First-principles data

We ran PBE on half-Heusler HfPtGe and found that its m<sub>h</sub>* (harmonic average over directions) is 0.295 m0, its shear modulus (VRH average) is 60.98 GPa, its Hill-averaged Young's modulus is 161.2 GPa, its c<sub>11</sub> is 207.7 GPa and its c<sub>12</sub> is 122.5 GPa.
When La<sub>2</sub>FeGaO<sub>6</sub> in R-3, No. 148 is calculated with PBEsol (remark: doubtful), the m<sub>h</sub>* (harmonic average over directions) is 1.125 m0.
When BaPbHf<sub>2</sub>O<sub>6</sub> in P4/mmm, No. 123 is calculated with vdW-DF-cx (remark: doubtful), the m<sub>h</sub>* (harmonic average over directions) is 1.601 m0.
When Hf<sub>2</sub>GeSiO<sub>8</sub> in I-4, No. 82 is calculated with WC (remark: doubtful), the m<sub>h</sub>* (harmonic average over directions) is 1.429 m0.